Simulation summary

orthorhombic Hg1 S1 Te1 Zn1 in I212121 by HISS -> calculated widest band gap in the vicinity of the Fermi level 1.558 eV, calculated electronic gap between occupied and empty levels 1.558 eV